{"formula": "chlorine-on-oxygen substitutional defect in InGaZnO4 (amorphous, low density, 5.24 g/cm³)", "case": "at an O site originally bonded to Ga at 1.86 Å, Ga at 1.90 Å, Zn at 2.03 Å, Zn at 2.27 Å", "xc": "HSE", "remark": "a learned potential made the glass; not checked against measurements; one site in one model; the ion has left its site, so it's more like an interstitial near a neutral vacancy; a lower form of another sort isn't counted", "(+/-) defect level below the bottom of the conduction band [eV]": -0.19}